First-principles data

transition-state theory on r2SCAN+rVV10 gives the reaction O-AlH2(NMe3)* + H2O → O-AlH(OH)(NMe3)* + H2 (co-reactant's ligand exchange; following O-H* + AlH3(NMe3) → O-AlH2(NMe3)* + H2; the grafted Al is bonded to one O of the surface) on α-cristobalite SiO₂(101) slab with 4.9 single Si–OH groups per square nanometer of surface (in-plane supercell area of 1.63 nm²) (remark: this method missed its lab check on barriers; a higher saddle may lie on the way) a log10 of the reaction rate per free site (s⁻¹) from the gas phase at 1 Torr and 200 °C of 4.8, a log10 of the reaction rate per free site (s⁻¹) from the gas phase at 1 Torr and 300 °C of 4.1, a log10 of the reaction rate per free site (s⁻¹) from the gas phase at 1 Torr and 400 °C of 3.6, a base-10 log of the elementary-step rate constant, in s⁻¹, from the adsorbed initial state at 100 °C of 7.1, a base-10 log of the elementary-step rate constant, in s⁻¹, from the adsorbed initial state at 200 °C of 8.1 and a base-10 log of the elementary-step rate constant, in s⁻¹, from the adsorbed initial state at 300 °C of 8.6.